Calculated properties

According to scalar-relativistic MP2, an isolated pair of neutral P and Tc atoms (lowest electronic state found, spin-unrestricted) (remark: unlike r2SCAN's) has a net number of unpaired electrons at 0.9 Å of 0.00, a net number of unpaired electrons at 1.3 Å of 0.00, a net number of unpaired electrons at 1.8 Å of 0.00 and a net number of unpaired electrons at 2 Å of 0.00.